## Ba4F10Sn in I4/m
r²SCAN results
bulk elastic modulus: 64 GPa